{"formula": "Cd4SSe3", "sg": "Amm2, no. 38", "xc": "r2SCAN meta-GGA", "ΔHf [eV per atom]": -0.76}
{"formula": "Ca3Mg4La", "sg": "P4/mmm, no. 123", "case": "neutral lanthanum-on-magnesium antisite (La_Mg) (next to 4 Ca and 4 La), calculated in a cell of 32 atoms", "xc": "optB88-vdW", "density of states within about 0.4 eV of the Fermi energy [states/eV per atom]": 0.900}
{"formula": "SrIn2Bi(100) slab", "sg": "Pmmn, no. 59", "case": "9.7 Å thick film", "xc": "vdW-DF2", "calculated band gap [eV]": 0.00}
{"formula": "CsSnGaF6", "sg": "P1, no. 1", "case": "neutral fluorine self-interstitial (F_i), calculated in a cell of 27 atoms", "xc": "HISS", "remark": "doubtful", "calculated largest energy gap near the Fermi level [eV]": 2.635}
{"formula": "GaAl5P5As", "sg": "Pm, no. 6", "xc": "DD-r²SCANH", "calculated largest energy gap near the Fermi level [eV]": 2.370, "calculated E_LUMO − E_HOMO [eV]": 2.370}
{"formula": "stannite-type Cu2HgSiTe4", "case": "lead incorporated on the copper sublattice (Pb_Cu), 1 of 10 replaced", "xc": "DFT (PBEsol)", "substitutional energy [eV]": 1.19}
{"formula": "Al4NP3", "sg": "Amm2, no. 38", "case": "zinc incorporated on the aluminum sublattice (Zn_Al) (next to 4 P), 1 of 24 replaced", "xc": "r2SCAN meta-GGA", "substitutional energy [eV]": 1.69}
{"formula": "Fe2Pd8Ag(100) slab", "sg": "C2/m, no. 12", "case": "13.2 Å thick film", "xc": "HSE12", "remark": "doubtful: the cells may be in different spin or electronic states, so their differences needn't come from the stated change", "magnetic moment per atom [μB/atom]": 0.83}
{"formula": "kesterite Cu2ZnSnSe4", "sg": "I-4", "xc": "DFT (PBEsol)", "calculated largest energy gap near the Fermi level [eV]": 0.222, "calculated E_LUMO − E_HOMO [eV]": 0.027, "experimental value": "band gap 1.0 eV (kesterite, approximate value)"}
{"formula": "GaSb (gallium antimonide)", "case": "silver incorporated on the gallium sublattice (Ag_Ga), x_Ag = 12.5%", "xc": "r2SCAN meta-GGA", "remark": "doubtful", "M_tot per cell [μB]": 0.344, "maximum spin magnetic moment on a single atom [μB]": 0.037}
{"formula": "Pt3Cu7", "sg": "C2/m, no. 12", "xc": "DFT (PBEsol)", "ΔHf [eV per atom]": -0.12}
{"formula": "SrCaAuAl(010) slab", "sg": "Amm2, no. 38", "case": "8.7 Å thick film", "xc": "GAM", "E_vac − EF [eV]": 2.81}
{"formula": "MoAl4", "sg": "Cm", "xc": "HSE06 hybrid DFT", "remark": "doubtful: the cell isn't fully relaxed", "density of states within about 0.4 eV of the Fermi energy [states/eV per atom]": 0.253}
{"formula": "PbSn3Te4", "sg": "Cmmm, no. 65", "case": "neutral tellurium-on-tin antisite (Te_Sn) (site 2 of 2), calculated in a cell of 32 atoms", "xc": "DFT (PBEsol)", "calculated E_LUMO − E_HOMO [eV]": 0.000}
{"formula": "LiAg3Ru2O6(010) slab", "sg": "C2/m, no. 12", "case": "8.9 Å thick film", "xc": "r²SCAN+rVV10", "density of states within about 0.2 eV of the Fermi energy [states/eV per atom]": 0.294, "spin polarization ratio near the Fermi energy [%]": -39.81, "maximum spin magnetic moment on a single atom [μB]": 1.044}
{"formula": "Li3N", "sg": "P6/mmm", "case": "C substituting for N, 1 in 8", "xc": "LAK", "remark": "doubtful: it includes the strain energy of another functional's geometry", "substitutional energy [eV]": 4.02}
{"formula": "NbTi2Sn2S10", "sg": "C2/m", "xc": "rVV10", "bulk modulus [GPa]": 38}
{"formula": "Mg3CdZn2Se6", "sg": "Cm, no. 8", "case": "neutral magnesium-site vacancy (V_Mg) (site 1 of 3), calculated in a cell of 36 atoms", "xc": "HSE06 hybrid DFT", "calculated largest energy gap near the Fermi level [eV]": 2.054, "calculated E_LUMO − E_HOMO [eV]": 0.000, "M_tot per cell [μB]": 2, "maximum spin magnetic moment on a single atom [μB]": 0.341}
{"formula": "In5GaP5As", "sg": "Pmm2, no. 25", "case": "neutral phosphorus-site vacancy (V_P) (site 1 of 5), calculated in a cell of 24 atoms", "xc": "HSE06 hybrid DFT", "remark": "doubtful", "M_tot per cell [μB]": 0.000, "maximum spin magnetic moment on a single atom [μB]": 0.001}
{"formula": "Sc2S3 (scandium(III) sulfide)", "sg": "Fddd, no. 70", "case": "(010)-oriented surface, 7.7 Å thick film", "xc": "r2SCAN meta-GGA", "surface formation energy [J m⁻²]": 0.57}
{"formula": "FeCo2Al8", "sg": "Immm, no. 71", "xc": "PBEsol+DMFT", "remark": "not the ground state", "largest persistent d-electron local moment in the paramagnet [μB]": 0.629, "instantaneous d-shell moment (maximum over sites) [μB]": 1.732, "quasiparticle mass enhancement": 1.647}
{"formula": "FeCo2Pt", "sg": "P4mm, no. 99", "xc": "optPBE-vdW", "density of states within about 0.4 eV of the Fermi energy [states/eV per atom]": 1.062, "spin polarization ratio near the Fermi energy [%]": -46.90, "maximum spin magnetic moment on a single atom [μB]": 2.648}
{"formula": "Li2ZnSiSe2Te2", "sg": "C2, no. 5", "xc": "r2SCAN meta-GGA", "volume per atom [Å^3/atom]": 25.4}
{"formula": "Fe3C-type Pt3Si", "case": "antimony incorporated on the silicon sublattice (Sb_Si), 1 of 8 replaced", "xc": "r2SCAN meta-GGA", "density of states within about 0.4 eV of the Fermi energy [states/eV per atom]": 0.317}
{"formula": "Cu3NiTeSe3", "sg": "R3m, no. 160", "xc": "AM05", "calculated band gap [eV]": 0.00}
{"formula": "Rb2LiLuCl6", "sg": "Fm-3m, no. 225", "xc": "optB88-vdW", "remark": "doubtful: it includes the strain energy of another functional's geometry", "ΔHf [eV per atom]": -2.51}
{"formula": "TlGeVCl6", "sg": "P312", "xc": "PET-OMat-S (machine-learned potential)", "VRH shear modulus G [GPa]": 6.00, "Young's modulus E in the Hill approximation [GPa]": 16.14, "c11 [GPa]": 33.30, "c12 [GPa]": 21.21, "c13 [GPa]": 11.26, "c33 [GPa]": 17.28}
{"formula": "Fe3Ga2SiGe3", "sg": "Cmcm, no. 63", "xc": "DFT (PBEsol)", "volume per atom [Å^3/atom]": 13.1}
{"formula": "Bi2S2Se", "sg": "Immm, no. 71", "xc": "DFT (PBEsol)", "bulk modulus [GPa]": 40}
{"formula": "SrRu2P2", "sg": "I4/mmm", "case": "Pd substituting for Ru, 1 in 10", "xc": "r²SCAN+rVV10", "density of states within about 0.4 eV of the Fermi energy [states/eV per atom]": 0.314}
{"formula": "Ti5Se4", "sg": "I4/m", "case": "Sc substituting for Ti (7-fold site), 1 in 15", "xc": "DFT (PBEsol)", "density of states within about 0.4 eV of the Fermi energy [states/eV per atom]": 0.768}
{"formula": "Mg5Cu", "case": "(10-10) surface slab, ~9 Å slab cut parallel to {11-20} of the hexagonal parent structure, with Zn occupying the outermost Mg sites", "xc": "HSE06 hybrid DFT", "calculated band gap [eV]": 0.00}